Simulation summary

1. Au2Hf2O5 in P4/mbm: r²SCAN formation energy -2.28 eV atom⁻¹
2. Zr4W3Re9 in Pm-3m: r²SCAN formation energy -0.17 eV atom⁻¹
3. TiVO4 in C2/m: r2SCAN+U formation energy -2.86 eV atom⁻¹
4. MgMoCo in Pnma: r²SCAN formation energy 0.22 eV atom⁻¹